Simulation summary

1. ZrTaSi (zirconium tantalum silicide) [Pnma], (210) surface: r2SCAN meta-GGA work function 4.30 eV
2. GdScO₃ (gadolinium scandium oxide) [Pnma], (100) surface: r2SCAN meta-GGA surface energy 1.37 J/m2
3. U-Fe-Rh compound UFeRh₂ [P4/mmm]: r2SCAN meta-GGA density 13.12 g/cm³, energy above competing phases 11 meV/atom, cohesive energy 5.75 eV/atom, states at Fermi level 0.81 per eV per atom
4. Ni₂Si (nickel silicide) [Pnma], (101) surface, spin-unpolarized: r2SCAN meta-GGA work function 4.95 eV [experiment: Ni2Si (Pnma): work function = 4.94 eV]